Computed values

- amorphous indium zinc oxide with an atomic In:Zn ratio of 5:1, O atom (bonded to 3 In and 1 Zn; 3.07 Å from the defect) at interstitial H (charge -1; as H on metal; nearest metals In at 1.9 Å, In at 2.0 Å, In at 2.8 Å, Zn at 3.0 Å and In at 3.2 Å): HSE06 on r2SCAN geometries (remark: such values missed their lab check; a learned potential made the glass; usually not the lowest form at this charge; includes a lasting rearrangement of the glass) quadrupole coupling C_Q of ¹⁷O 4.24 MHz
- amorphous In-Ga-Zn oxide (In:Ga:Zn = 3:2:1), O atom (bonded to 2 In and 1 Ga; 2.99 Å from the defect) at interstitial H (charge -1; as a hydroxyl; nearest metals Ga at 2.3 Å, In at 2.5 Å, Ga at 2.5 Å, In at 2.6 Å and In at 2.9 Å): LAK on r2SCAN geometries (remark: such values missed their lab check; a learned potential made the glass; metals trap two of the electrons, and in HSE06 such forms are almost never as stable as charge +1; includes a lasting rearrangement of the glass) quadrupole coupling C_Q of ¹⁷O 2.41 MHz
- amorphous indium gallium oxide with an atomic In:Ga ratio of 2:1, O atom (bonded to 2 In and 1 Ga; 2.86 Å from the defect) at interstitial H (charge -1; as H on metal; nearest metals Ga at 1.6 Å, In at 2.1 Å, Ga at 3.0 Å, Ga at 3.1 Å and Ga at 3.4 Å): r2SCAN meta-GGA (remark: such values missed their lab check; a learned potential made the glass; usually not the lowest form at this charge) quadrupole coupling C_Q of ¹⁷O 5.31 MHz, field-gradient asymmetry η 0.86
- amorphous 2:3:1 indium-gallium-zinc oxide, O atom (bonded to 1 In and 2 Ga; to 2 In and 1 Ga without the defect; 2.40 Å from the defect) at interstitial H (charge -1; as H on metal; nearest metals Zn at 1.7 Å, Ga at 2.0 Å, In at 2.2 Å, In at 2.3 Å and Zn at 2.9 Å): HSE06 on r2SCAN geometries (remark: such values missed their lab check; a learned potential made the glass; usually not the lowest form at this charge) quadrupole coupling C_Q of ¹⁷O -4.01 MHz